Simulation summary

crystal; space group; case; observed; functional; remark; result
orthorhombic SiGe; Pmm2, orthorhombic; neutral silicon vacancy (V_Si) (site 3 of 4), 24-atom simulation cell; -; DFT (LDA); -; "average nearest-neighbor outward relaxation at the defect site -0.521 Å; maximum atomic displacement in the host lattice 1.566 Å"
tetragonal WMoN(110) surface; I41md, tetragonal; 6.0 Å thick layer; -; DFT (LDA); doubtful: it includes the strain energy of another functional's geometry; surface formation energy 3.20 J/m^2
tetragonal Si3C2Ge; I-4m2, tetragonal; -; -; PET-OMAD-S (machine-learned potential); -; minimum optical phonon frequency ω_min at the Γ point (imaginary modes negative) 144.1 cm^-1
zinc-blende InP; -; -; bulk modulus 71 GPa (cubic); DFT-PBEsol; -; bulk modulus K 68 GPa
LiGa; Fd-3m; neutral Ga vacancy, 32-atom cell; -; DFT-r2SCAN; -; "average nearest-neighbor outward relaxation at the defect site -0.307 Å; maximum atomic displacement in the host lattice 0.603 Å"
tetragonal TiMoAg2Al4; P4/mmm, tetragonal; tungsten on the molybdenum site (W_Mo), 1/4 substitution; -; DFT-PBE; doubtful: it includes the strain energy of another functional's geometry; substitution energy 0.75 eV
rhombohedral Al4P3As; R3m, rhombohedral; germanium on the arsenic site (Ge_As), 1/4 substitution; -; DFT (LDA); doubtful: it includes the strain energy of another functional's geometry; substitution energy 1.75 eV
rhombohedral AgFeO2; R-3m, rhombohedral; manganese on the iron site (Mn_Fe), 25% Mn-doped; -; RPBE; -; "density of electronic states g(E) within roughly 0.4 eV on either side of the Fermi level 0.532 states/eV per atom; spin polarization P close to the Fermi level -73.19 %; total spin magnetic moment of the cell 5.408 μB; maximum spin magnetic moment on a single atom 2.292 μB"
trigonal C2As2Te; P-3m1, trigonal; -; -; PET-OMAD-S (machine-learned potential); doubtful: it includes the strain energy of another functional's geometry; formation energy per atom 0.86 eV/atom
orthorhombic Ti2SiGe(010) surface; Cmmm, orthorhombic; 8.6 Å thick layer; -; DFT-PBEsol; -; density of electronic states g(E) within roughly 0.2 eV on either side of the Fermi level 0.749 states/eV per atom
monoclinic Ge5SiP6; Cm, monoclinic; 2D form, thickness of 2 layers; -; MACE-MPA-0+D3(BJ) (machine-learned potential); -; cleaving energy 0.57 J/m^2
monoclinic CSi7(010) surface; Cm, monoclinic; 3.6 Å thick layer; -; PET-OMat-S (machine-learned potential); -; surface formation energy 0.99 J/m^2
trigonal WMo3N4; P-3m1, trigonal; niobium on the tungsten site (Nb_W), 1/4 substitution; -; TPSS; -; density of electronic states g(E) within roughly 0.4 eV on either side of the Fermi level 0.402 states/eV per atom
orthorhombic Sn3Se2Te(100) surface; Immm, orthorhombic; 6.5 Å thick layer; -; DFT (LDA); doubtful: it includes the strain energy of another functional's geometry; surface formation energy 0.58 J/m^2
In2GaAlO6; Cm; -; -; SevenNet-0 (machine-learned potential); -; volume 11.7 Å³ per atom
monoclinic HfGeSi4N8; Pm, monoclinic; -; -; PET-MAD-S 1.6+D3(BJ) (machine-learned potential); -; formation energy per atom -1.15 eV/atom
In2GaSb3; Imm2; (100) surface, 6.8 Å film; -; DFT-r2SCAN; -; valence band maximum below the vacuum level 4.80 eV
monoclinic ScTaS6; Pm, monoclinic; -; -; PET-OMat-S+D3(BJ) (machine-learned potential); -; volume 18.8 Å³ per atom
monoclinic Pb5Se4Te(110) surface; C2/m, monoclinic; 8.2 Å thick layer; -; DFT-HSE06; -; valence band maximum below the vacuum level 4.94 eV
rhombohedral CuAgBr2(11-20) surface; R3m, rhombohedral; 4.1 Å thick layer; -; DFT-PBEsol; -; surface formation energy 0.11 J/m^2
SnSeTe; -; iodine on the selenium site (I_Se) in a sheet, 8.33% I-doped; -; DFT-PBEsol; -; density of electronic states g(E) within roughly 0.4 eV on either side of the Fermi level 0.338 states/eV per atom
NbWMo; -; (010) surface slab, thickness ≈ 9 Å, indices referred to the ordered cell, Co substituted for the outermost Mo; -; DFT-PBE; -; "mean nearest-neighbour distance 2.651 Å; height difference Δz between the highest and lowest atoms 6.882 Å; shortest interatomic distance between a substituted site and the remainder of the film 2.513 Å"
orthorhombic GaAl4Sb5(100) surface; Imm2, orthorhombic; 4.4 Å thick layer; -; DFT-PBEsol; -; conduction band minimum below the vacuum level 3.79 eV
triclinic Cd3Br4Cl2; P-1, triclinic; -; -; PBEsol+D3; doubtful; harmonic average of the effective mass of holes over crystal directions 1.183 m_0